Simulation summary

Zr3Os2Hg2 in I4/mmm
functional: r2SCAN
E_f: -0.40 eV per atom

CoKO₂ in P6₃/mmc
functional: r2SCAN+U
net magnetic moment μ: 0.00 μ_B/atom